Task: estimate the PBE result for BiZrBaNaO₆ in F4̄3m (+1.2% biaxial strain in the (001) plane).
Answer: V/N 15.0 A^3/atom

Task: estimate the PBEsol result for AlBN₂ in Cm (+1.6% biaxial strain in the (100) plane, other dimensions held).
Answer: energy relative to the unstrained structure 9.872 meV per atom and avg. in-plane stress (+ = tension) 10.92 GPa

Task: estimate the PBE+D3(BJ) result for Sn₄ZrS₈Se₂ in P3m1 (+1.5% biaxial strain in the (0001) plane, other dimensions held).
Answer: average nearest-neighbor distance 2.616 Å, distance from selenium to the closest atom in its first coordination shell 2.702 Å and longest center-to-vertex distance in the Se coordination polyhedron 2.703 Å

Task: estimate the PBE result for LiTaO3 in Pnma.
Answer: energy per atom referenced to the R3c structure 108.4 meV per atom